Simulation summary

gaseous InH(NH3), name: amminehydridoindium; ωB97M-V//ωB97X-D3(BJ); In 5p contribution to the orbital occupied by the extra electron in the fragmented anion: 100 %; spatial extent (rms radius) of the excess-electron orbital in the fragmented anion: 2.8 Å
gaseous InH3(OH2), name: aquatrihydridoindium; ωB97M-V//ωB97X-D3(BJ); In 5p contribution to the orbital occupied by the extra electron in the fragmented anion: 71 %; In 5s contribution to the orbital occupied by the extra electron in the fragmented anion: 14 %; H 1s contribution to the orbital occupied by the extra electron in the fragmented anion: 10 %; excess-electron MO character beyond the occupied free-atom AO shells in the dissociated anion: 4 %; spatial extent (rms radius) of the excess-electron orbital in the fragmented anion: 2.1 Å